According to scalar-relativistic MP2, a pair of neutral Al and Cr atoms in vacuum (lowest state found, E(AB) − E(A) − E(B)) (remark: not checked against measurements; less sure, as one determinant describes the pair poorly) has an interaction energy (0.9 Å apart) of 103.4 eV, an interaction energy (1.2 Å apart) of 26.39 eV, an interaction energy (1.3 Å apart) of 18.58 eV and an interaction energy (1.4 Å apart) of 11.31 eV.
According to r2SCAN+rVV10 on r2SCAN geometries, an extra Mo atom in organosilicate glass (SiCOH) with two methyl groups to three Si (charge +2, Fermi level at mid-gap, mean over cells' lowest sites) (remark: not checked against measurements; the glass is a bond-switching model) has a solution energy (against bulk Mo) of 5.58 eV and a solution energy (against a free Mo atom) of -0.40 eV.
According to r2SCAN+rVV10//rev-vdW-DF2, Ru(cod) adsorbed on Ru(0001) (cod: 1,5-cyclooctadiene) (remark: the same calculation in rev-vdW-DF2 missed its lab check) has a formation energy (against Ru(s), CH4(g) and H2(g)) of 8.00 eV.
According to B2GP-PLYP-D3(BJ)//ωB97X-D3(BJ), gaseous Ta(NEt)F3 (name: (ethylimido)trifluorotantalum) (remark: not checked against measurements) has a vertical ionization energy of 10.15 eV, an adiabatic ionization energy of 9.49 eV, an adiabatic electron affinity of 0.52 eV and an anion vertical detachment energy of 1.88 eV.
According to optB88-vdW//rev-vdW-DF2, CH₃O* → HCHO* + H* on Al/Sc-terminated Al₃Sc(111) (remark: not checked against measurements) has a reaction energy (each species adsorbed separately) of 0.29 eV.
According to PBE0-D3(BJ)//ωB97X-D3(BJ), the gas-phase ion-pair formation e⁻ + POBr3 → POBr2⁺ + Br⁻ + e⁻ (remark: not checked against measurements) has a thermochemical threshold energy at 0 K of 8.24 eV.
At the PBEsol (partly with r2SCAN force constants) + T-matrix and Boltzmann transport level, Se on N's site in β-Si3N4 (P63/m) (2c (on the threefold axis) N site, charge +1, no free-carrier scattering, 1e20 defects/cm³) (remark: the same calculation in r2SCAN missed its lab check on dopants that give free carriers; the defect's scattering is probably a little low; this method makes the pure crystal's conductivity far too high) shows a mean phonon-defect scattering rate (2 THz) of 2.3 ns⁻¹, a mean phonon-defect scattering rate (3 THz) of 94 ns⁻¹, a mean phonon-defect scattering rate (4 THz) of 300 ns⁻¹, a mean phonon-defect scattering rate (6 THz) of 130 ns⁻¹, a mean phonon-defect scattering rate (8 THz) of 100 ns⁻¹ and a mean phonon-defect scattering rate (12 THz) of 120 ns⁻¹.
At the rev-vdW-DF2 level, CHCC adsorbed on Rh(211) shows a shortest bond from adsorbate C to surface Rh of 1.98 Å, a longest C-C bond length within the adsorbate of 1.37 Å and a C-H bond length within the adsorbate of 1.09 Å.
According to rev-vdW-DF2//r2SCAN+rVV10, the etch step (*Ge)3GeCl + H2O(g) → (*Ge)3Ge(OH) + HCl(g) (H2O replacing Cl) on Ge(111), with one Cl on each top Ge atom (1.25 nm² cell) (remark: not checked against measurements) has an adsorption energy before reaction (negative if bound) of -0.11 eV, a reaction energy (from the separated reactants to the separated products) of 0.52 eV, a reaction energy (from the separated reactants to the adsorbed products, before desorption) of 0.27 eV and a desorption energy of the gaseous product of 0.26 eV.
According to ωB97M-V//ωB97X-D3(BJ), the gas-phase dissociation Mo(NtBu)(OH)2⁺ → Mo(NtBu)(OH) + OH⁺ (remark: not checked against measurements) has a dissociation energy at 0 K of 10.45 eV.
At the B2GP-PLYP-D3(BJ)//ωB97X-D3(BJ) level, the gas-phase dissociation SiHMe → SiMe + H (remark: not checked against measurements) shows a bond dissociation energy at 0 K of 3.12 eV.
According to transition-state theory on ωB97M-V//r2SCAN+rVV10, (dimethylamino)trimethylsilane adsorbed on amorphous Al₂O₃ with 7.2 OH/nm² (cell footprint 1.11 nm², gas pressure set to 10 Pa) (remark: not checked against measurements; one patch of a glass that a learned potential made; the slab has a lower form) has a log10 of the equilibrium fractional coverage by the intact molecule, ignoring reactions (250 °C) of -4.7.